intermetallic Co4Pt5Ni4 (P-1, triclinic) was studied in PBEsol, where its density of states N(E) averaged over approximately EF ± 0.4 eV equals 1.198 states/eV per atom, its electron spin polarization in an energy window around EF equals -54.11 % and its largest on-site spin moment equals 1.864 Bohr magnetons.
A Pb_Fe center in iron fluoride (FeF3) (I41/amd, tetragonal) (1 in 8) was studied in mBEEF, where its net spin magnetisation per cell equals 4 Bohr magnetons and its largest on-site spin moment equals 4.270 Bohr magnetons.
Within PBEsol, intermetallic MgZrRh (Pnma, orthorhombic) is found to have a bulk elastic modulus of 116 GPa.
zirconium titanium sulfide (ZrTiS4) (P-1, triclinic) was studied in rVV10, where its theoretical electronic band gap equals 0.28 eV.
intermetallic WCo4Al (P-3m1, trigonal) was studied in EAM (force field), where its Hill shear modulus equals 57.90 GPa, its modulus of elasticity (Hill average) equals 155.4 GPa, its elastic tensor component C11 equals 264.5 GPa, its elastic tensor component C12 equals 127.8 GPa, its elastic tensor component C13 equals 110.5 GPa and its elastic tensor component C33 equals 248.8 GPa.
Within r2SCAN, the (101) surface of Mg2NbPd3 (P4/mmm) (8.5 Å film) is found to have a density of states N(E) averaged over approximately EF ± 0.2 eV of 0.578 states/eV per atom.
Within r2SCAN, Cd substituting for Ag (site 1 of 2) in CaAg6In6 (C2/m) (1 in 12) is found to have a lattice parameter a of 11.41 Å, a b lattice parameter of 9.724 Å, a unit-cell edge length c of 5.772 Å, an average distance from the impurity site to the 10 nearest atoms of 2.996 Å and a volumetric strain based on volume per atom of 0.989 %.
An Au_Zn center in yttrium palladium zinc silicide (Y2Pd4ZnSi3) (P-4m2, tetragonal) (1 in 4) was studied in r2SCAN-L (remark: doubtful: it includes the strain energy of another functional's geometry), where its substitution energy equals 0.77 eV.